DFT results

We ran r²SCAN + 3- and 4-phonon and isotope scattering on wurtzite ZnO (P6_3mc, no. 186) (remark: not checked against measurements; the longest shear waves are probably too slow) and found that its mean inverse phonon lifetime at 0.5 THz and 300 K is 6.0 ns⁻¹ and its mean inverse phonon lifetime at 1 THz and 300 K is 10 ns⁻¹.